First-principles data

| Compound | Symmetry | Case | Method | Remark | Highest zone-center phonon [cm-1] |
|---|---|---|---|---|---|
| In4AsPSb2 | I-4 | +2% [001] uniaxial strain, lateral dimensions fixed | DFT-PBEsol | without LO-TO splitting | 290 |